Formula, Space group, System, Functional, Smallest-magnitude principal component of the carbon-13 HFC tensor [MHz], ¹³C hyperfine tensor eigenvalue with the second-largest absolute value [MHz], Largest-magnitude principal value of the ¹³C hyperfine tensor [MHz], Core-polarization contribution to the ¹³C isotropic hyperfine coupling constant [MHz]
C, Fd-3m, "Be on C's site, charge 0, spin 1, about Cs symmetry, nucleus: C with 4 C at 1.54 Å, 4.45 Å from the atom with the most spin, mean of 2 alike", HSE06, 2.76, 2.88, 7.11, -1.40
4H-silicon carbide, "P6₃mc, #186", "Be_{Si}-Ge_{Si} pair, 4H polytype, charge -1, spin 1/2, on the hexagonal site of Si and the hexagonal site of Si, about C1 symmetry, nucleus: C with 3 Si at 1.85 to 1.86 Å, with the most spin", HSE06, 23.0, 23.0, 175, -57.9
cubic BN (boron nitride), "F4̄3m, #216", "C_{B}-V_{B} pair, charge +1, spin 3/2, about Cs symmetry, nucleus: C with 4 N at 1.45 to 1.52 Å, part of the defect, 4.08 Å from the atom with the most spin", HSE06, -4.09, -5.95, -5.95, 0.59